Computed values

We ran r2SCAN on a Ta substitutional on Y in fergusonite-type YVO4 (on 1 of 4 sublattice sites) and found that its unit-cell edge length a is 7.006 Å, its lattice constant b is 10.96 Å, its c is 4.959 Å, its avg. dopant–NN distance (8 neighbors) is 2.142 Å and its lattice volume change on a per-atom basis is -4.468 %. We ran r2SCAN on a (11-20) slab of Ba2PdCuP2 (barium palladium copper phosphide) [P-6m2] (4.2 Å thick film) and found that its electronic density of states near the Fermi level (within about 0.2 eV) is 0.466 states/eV per atom. When intermetallic Sc2Pd [Fd-3m] is calculated with r2SCAN, the unit-cell edge length a is 12.45 Å. Measurements on it find a = 12.427 Å (Ti2Ni type). We ran PBEsol+SOC on TaFeTe2 (tantalum iron telluride) [P3m1] and found that its electronic density of states near the Fermi level (within about 0.2 eV) is 0.553 states/eV per atom, its largest local magnetic moment (spin contribution) is 0.816 Bohr magnetons and its largest single-atom μ_orb (magnitude) is 0.029 Bohr magnetons.